Calculated properties

Crystal & Space group & Functional & Result \\
\hline
Na$_{3}$Cr$_{3}$SiSe$_{8}$ & R$\bar{3}$m & r2SCAN shifted to the HSE06 gap & refractive index n (λ → ∞) 2.80; optical dielectric constant 7.82; optical constant n at 589 nm 3.43; birefringence Δn at long wavelengths 0.395; optical birefringence at 589 nm 0.804; absorption threshold for vertical transitions at α = 1 μm⁻¹ 1.52 eV \\
Sc$_{3}$SeBr$_{7}$ & P3m1 & r2SCAN+rVV10 shifted to the HSE06 gap & refractive index n (λ → ∞) 2.10; optical dielectric constant 4.42; optical constant n at 589 nm 2.20; birefringence Δn at long wavelengths 0.087; optical birefringence at 589 nm 0.111; reciprocal dispersive power 14 \\
ordered TlI$_{0.25}$Br$_{0.75}$ & Cmmm & r2SCAN+rVV10 shifted to the HSE06 gap & refractive index n (λ → ∞) 2.26; optical dielectric constant 5.10; optical constant n at 589 nm 2.41; birefringence Δn at long wavelengths 0.003; optical birefringence at 589 nm 0.004; absorption threshold for vertical transitions at α = 1 μm⁻¹ 2.76 eV \\
La$_{2}$Mn$_{2}$O$_{7}$ & Fd$\bar{3}$m & r2SCAN+U shifted to the HSE06 gap & refractive index n (λ → ∞) 2.51; optical dielectric constant 6.32; optical constant n at 589 nm 2.88; absorption threshold for vertical transitions at α = 1 μm⁻¹ 2.14 eV; calculated absorption onset energy minus bandgap 0.09 eV; absorption threshold for vertical transitions at α = 10 μm⁻¹ 2.59 eV \\
KCuZrS$_{3}$ & Cmcm & r2SCAN shifted to the HSE06 gap & refractive index n (λ → ∞) 2.63; optical dielectric constant 6.90; optical constant n at 589 nm 2.98; birefringence Δn at long wavelengths 0.427; optical birefringence at 589 nm 0.604; absorption threshold for vertical transitions at α = 1 μm⁻¹ 1.54 eV \\
Tl$_{3}$AgI$_{5}$ & P$\bar{6}$2c & r2SCAN+rVV10 shifted to the HSE06 gap & refractive index n (λ → ∞) 2.82; optical dielectric constant 7.93; birefringence Δn at long wavelengths 0.927; optical birefringence at 589 nm 0.222; absorption threshold for vertical transitions at α = 1 μm⁻¹ 1.69 eV; calculated absorption onset energy minus bandgap 0.20 eV \\
RbZnInO$_{3}$ & P2$_{1}$/m & r2SCAN shifted to the HSE06 gap & refractive index n (λ → ∞) 1.83; optical dielectric constant 3.34; optical constant n at 589 nm 1.88; birefringence Δn at long wavelengths 0.100; optical birefringence at 589 nm 0.111; reciprocal dispersive power 18 \\
V2OF5 & P1 & r2SCAN+U shifted to the HSE06 gap & refractive index n (λ → ∞) 1.81; optical dielectric constant 3.27; optical constant n at 589 nm 1.90; birefringence Δn at long wavelengths 0.127; optical birefringence at 589 nm 0.160; reciprocal dispersive power 9.3 \\
IrH$_{2}$F$_{6}$ & P2$_{1}$/c & r2SCAN+rVV10 shifted to the HSE06 gap & refractive index n (λ → ∞) 1.66; optical dielectric constant 2.76; optical constant n at 589 nm 1.75; birefringence Δn at long wavelengths 0.201; optical birefringence at 589 nm 0.263; absorption threshold for vertical transitions at α = 1 μm⁻¹ 2.26 eV \\
Cu$_{2}$MgSiSe$_{3}$S & Cm & r2SCAN shifted to the HSE06 gap & refractive index n (λ → ∞) 2.53; optical dielectric constant 6.41; optical constant n at 589 nm 2.74; birefringence Δn at long wavelengths 0.102; optical birefringence at 589 nm 0.130; absorption threshold for vertical transitions at α = 1 μm⁻¹ 2.30 eV \\
AlSeCl & C2/m & r2SCAN+rVV10 shifted to the HSE06 gap & refractive index n (λ → ∞) 1.99; optical dielectric constant 3.98; optical constant n at 589 nm 2.05; birefringence Δn at long wavelengths 0.085; optical birefringence at 589 nm 0.103; reciprocal dispersive power 26 \\
CaY$_{2}$F$_{8}$ & C2/m & r2SCAN shifted to the HSE06 gap & refractive index n (λ → ∞) 1.53; optical dielectric constant 2.34; optical constant n at 589 nm 1.54; birefringence Δn at long wavelengths 0.036; optical birefringence at 589 nm 0.037; reciprocal dispersive power 100 \\
K$_{4}$CoO$_{4}$ & P4$_{2}$/nmc & r2SCAN+U shifted to the HSE06 gap & refractive index n (λ → ∞) 1.79; optical dielectric constant 3.20; optical constant n at 589 nm 1.87; birefringence Δn at long wavelengths 0.017; optical birefringence at 589 nm 0.021; reciprocal dispersive power 11 \\
KNaAs$_{2}$O$_{6}$ & C2/c & r2SCAN shifted to the HSE06 gap & refractive index n (λ → ∞) 1.65; optical dielectric constant 2.73; optical constant n at 589 nm 1.67; birefringence Δn at long wavelengths 0.059; optical birefringence at 589 nm 0.061; reciprocal dispersive power 46 \\
AuGaS2 & Cc & r2SCAN shifted to the HSE06 gap & refractive index n (λ → ∞) 2.60; optical dielectric constant 6.76; optical constant n at 589 nm 2.79; birefringence Δn at long wavelengths 0.133; optical birefringence at 589 nm 0.111; absorption threshold for vertical transitions at α = 1 μm⁻¹ 2.83 eV \\
FrCo(SO4)2 & P-1 & r2SCAN+U shifted to the HSE06 gap & refractive index n (λ → ∞) 1.77; optical dielectric constant 3.15; optical constant n at 589 nm 1.89; birefringence Δn at long wavelengths 0.193; optical birefringence at 589 nm 0.319; absorption threshold for vertical transitions at α = 1 μm⁻¹ 2.73 eV \\